DFT results

Formula & Symmetry & System & Functional & Result \\
\hline
ZrCoC & P-62m & (10-10)-oriented surface, film thickness 15.4 Å & DFT-PBEsol & surface energy per unit area 2.5 J m⁻² \\
Zr8C5N3 & R-3m & - & WC & electronic DOS in a window of about ±0.4 eV centered on the Fermi energy 0.246 states/eV per atom \\
BeS & P-3m1 & - & HSE06+D3 & Voigt–Reuss–Hill shear modulus 21.18 GPa; Hill-averaged Young's modulus 53.96 GPa; stiffness matrix element C11 174.4 GPa; stiffness matrix element C12 48.01 GPa; stiffness matrix element C13 4.47 GPa; stiffness matrix element C33 29.65 GPa \\
Mg3Cd3Zn2Se8 & P-4 & In substituting for Cd (site 2 of 2), 1 in 6 & optB88-vdW & calculated maximum gap around the Fermi energy 1.150 eV; calculated energy gap between occupied and unoccupied states 0.000 eV \\
EuLaI4 & C2/c & - & DFT-r2SCAN & spin polarisation of the electronic states near the Fermi level 25.95 %; maximum atom-resolved spin moment 6.995 μB \\
TiNbTa4Ni2Al16 & Fmm2 & - & DFT-PBEsol & electronic DOS in a window of about ±0.4 eV centered on the Fermi energy 0.492 states/eV per atom; enthalpy of mixing ΔH_mix from the Fmmm end members TiTa2NiAl8 and NbTa2NiAl8 0.821 meV atom⁻¹ \\
La2AuGa7 & P-4m2 & substitutional Ag impurity at the Au site, on 1 of 4 sublattice sites & r²SCAN+SOC & substitutional energy 0.7 eV \\
NaLi3O4 & Cm & - & DFT-PBEsol & CBM effective mass 1.19 m0 \\